- zinc-blende CdTe (space group F-43m), interstitial H, net spin 1 μB at charge 0 and 0 μB at charge -1: HISS + one-dimensional multiphonon theory with HSE06 coupling (remark: one charge is never the lowest (negative U); one vibration describes it poorly; from an extrapolated curve; such values missed their lab check badly, and real capture can be far faster) σp(T = 300 K) for direct multiphonon capture of a hole at a defect of charge -1 1.5e-14 cm²
- zinc-blende InP (space group F-43m), interstitial In, net spin 1 μB at charge +2 and 0 μB at charge +1: DD-r2SCAN + one-dimensional multiphonon theory with HSE06 coupling (remark: other routes probably dominate; such values missed their lab check badly, and real capture can be far faster) direct multiphonon electron capture cross-section at 300 K, charge state +2 1.1e-17 cm²
- rutile GeO2 (space group P42/mnm), N on O's site, net spin 1 μB at charge 0 and 0 μB at charge -1: HSE06 + one-dimensional multiphonon theory (remark: from an extrapolated curve; other routes probably dominate; such values missed their lab check badly, and real capture can be far faster) σp(T = 300 K) for direct multiphonon capture of a hole at a defect of charge -1 1.2e-15 cm², σp(T = 150 K) for direct multiphonon capture of a hole at a defect of charge -1 1.3e-15 cm², σp(T = 450 K) for direct multiphonon capture of a hole at a defect of charge -1 1.7e-15 cm², nonradiative hole capture coefficient at 300 K, direct multiphonon emission, for a centre initially in charge state -1 1.2e-08 cm³/s, activation energy of the hole capture cross section near 300 K for charge state -1 0.01 eV
- alpha-aluminum(III) oxide (space group R-3c, rhombohedral), Si-on-Al substitution (SiAl), net spin 0 μB at charge +1 and 1 μB at charge 0: DD-r2SCAN + one-dimensional multiphonon theory with HSE06 coupling (remark: one charge is never the lowest (negative U); from an extrapolated curve; other routes probably dominate; such values missed their lab check badly, and real capture can be far faster) direct multiphonon electron capture cross-section at 300 K, charge state +1 1e-15 cm²
- baddeleyite-type hafnium(IV) oxide, W–vacancy complex (WHf–VO), on the O site with 3 Hf neighbours at a mean 2.08 Å, net spin 1 μB at charge +3 and 2 μB at charge +2: HISS + one-dimensional multiphonon theory with HSE06 coupling (remark: the spin is unsure; the pair isn't bound at some charges; from an extrapolated curve; other routes probably dominate; such values missed their lab check badly, and real capture can be far faster) direct multiphonon electron capture cross-section at 300 K, charge state +3 2.1e-22 cm²
- tetragonal strontium titanium trioxide (space group I4/mcm, tetragonal), Rh-on-Ti substitution (RhTi), net spin 3 μB at charge +2 and 2 μB at charge +1: HISS + one-dimensional multiphonon theory with HSE06 coupling (remark: depends on the cell's size; may include a distortion of the host itself; such values missed their lab check badly, and real capture can be far faster) σp(T = 300 K) for direct multiphonon capture of a hole at a defect of charge +1 8.9e-16 cm²
- alpha-quartz SiO2 (space group P3221), Al on Si's site next to a vacancy of O, net spin 1 μB at charge 0 and 0 μB at charge -1: r2SCAN + one-dimensional multiphonon theory with HSE06 coupling (remark: one charge is never the lowest (negative U); other routes probably dominate; depends on where the coupling is taken; such values missed their lab check badly, and real capture can be far faster) σp(T = 300 K) for direct multiphonon capture of a hole at a defect of charge -1 6.8e-16 cm²
- rutile tin(IV) oxide (space group P42/mnm, tetragonal), In-on-Sn substitution (InSn), net spin 2 μB at charge +1 and 1 μB at charge 0: HISS + one-dimensional multiphonon theory with HSE06 coupling (remark: other routes probably dominate; such values missed their lab check badly, and real capture can be far faster) direct multiphonon electron capture cross-section at 300 K, charge state +1 2.3e-24 cm²
- diamond cubic Si (space group Fd-3m), Zn on Si's site next to interstitial Na, net spin 1 μB at charge 0 and 0 μB at charge -1: HSE06 + one-dimensional multiphonon theory (remark: from an extrapolated curve; other routes probably dominate; such values missed their lab check badly, and real capture can be far faster) direct multiphonon electron capture cross-section at 300 K, charge state 0 4.4e-20 cm², direct multiphonon electron capture cross-section at 150 K, charge state 0 1e-22 cm², direct multiphonon electron capture cross-section at 450 K, charge state 0 8.9e-19 cm², nonradiative electron capture coefficient at 300 K, direct multiphonon emission, for a center initially in charge state 0 9.1e-13 cm³/s, Ea of the electron capture cross section around 300 K, defect initially in charge state 0 0.21 eV
- zinc-blende Si0.5Ge0.5 (space group F-43m, cubic), P–vacancy complex (PGe–VGe), an ordered alloy, net spin 0 μB at charge +1 and 1 μB at charge 0, in a metastable form at charge 0: HISS + one-dimensional multiphonon theory with HSE06 coupling (remark: the same atoms are lower as another defect; such values missed their lab check badly, and real capture can be far faster) σp(T = 300 K) for direct multiphonon capture of a hole at a defect of charge 0 8.4e-14 cm²
- gallium monoarsenide, Si–vacancy complex (SiAs–VAs), net spin 1 μB at charge +1 and 0 μB at charge 0: DD-r2SCAN + one-dimensional multiphonon theory with HSE06 coupling (remark: one charge is never the lowest (negative U); one vibration describes it poorly; from an extrapolated curve; such values missed their lab check badly, and real capture can be far faster) σp(T = 300 K) for direct multiphonon capture of a hole at a defect of charge 0 2.8e-17 cm²
- gallium mononitride, H–N complex (H(i)–N(i)), net spin 0 μB at charge +2 and 1 μB at charge +1: HSE06 + one-dimensional multiphonon theory (remark: the pair isn't bound at some charges; such values missed their lab check badly, and real capture can be far faster) σp(T = 300 K) for direct multiphonon capture of a hole at a defect of charge +1 6e-21 cm², σp(T = 150 K) for direct multiphonon capture of a hole at a defect of charge +1 1.7e-23 cm², σp(T = 450 K) for direct multiphonon capture of a hole at a defect of charge +1 7.7e-20 cm², nonradiative hole capture coefficient at 300 K, direct multiphonon emission, for a centre initially in charge state +1 6.1e-14 cm³/s, activation energy of the hole capture cross section near 300 K for charge state +1 0.19 eV
- monoclinic ZrO2 (space group P21/c), Pb on Zr's site, net spin 1 μB at charge -1 and 0 μB at charge -2: HSE06 + one-dimensional multiphonon theory (remark: one charge is never the lowest (negative U); such values missed their lab check badly, and real capture can be far faster) direct multiphonon electron capture cross-section at 300 K, charge state -1 8.3e-21 cm², direct multiphonon electron capture cross-section at 150 K, charge state -1 7.1e-22 cm², direct multiphonon electron capture cross-section at 450 K, charge state -1 6.1e-20 cm², nonradiative electron capture coefficient at 300 K, direct multiphonon emission, for a center initially in charge state -1 5.6e-14 cm³/s, Ea of the electron capture cross section around 300 K, defect initially in charge state -1 0.11 eV
- rutile titanium(IV) oxide (space group P42/mnm, tetragonal), Hg-on-Ti substitution (HgTi), net spin 0 μB at charge +2 and 1 μB at charge +1: DD-r2SCAN + one-dimensional multiphonon theory with HSE06 coupling (remark: one charge is never the lowest (negative U); depends on the cell's size; other routes probably dominate; such values missed their lab check badly, and real capture can be far faster) direct multiphonon electron capture cross-section at 300 K, charge state +2 6.6e-20 cm²
- cubic carbon (space group Fd-3m, cubic), substitutional In dopant (InC), net spin 2 μB at charge +1 and 1 μB at charge 0: HISS + one-dimensional multiphonon theory with HSE06 coupling (remark: the carrier changes its orbital on the way; from an extrapolated curve; other routes probably dominate; such values missed their lab check badly, and real capture can be far faster) σp(T = 300 K) for direct multiphonon capture of a hole at a defect of charge 0 2.7e-18 cm²
- ordered Hf0.5Zr0.5O2 (space group Pc, monoclinic), Si-on-Hf substitution (SiHf), net spin 0 μB at charge 0 and 1 μB at charge -1, in a metastable form at charge 0: DD-r2SCAN + one-dimensional multiphonon theory with HSE06 coupling (remark: from an extrapolated curve; such values missed their lab check badly, and real capture can be far faster) direct multiphonon electron capture cross-section at 300 K, charge state 0 3.5e-17 cm²